Simulation summary

Crystal; Space group; Theory; Electronic density of states near the Fermi level (within about 0.2 eV) [states/eV per atom]
α′-InAg₃; -; WC; 0.291
nickeline (nickel arsenide); No. 194; DFT (r2SCAN); 0.488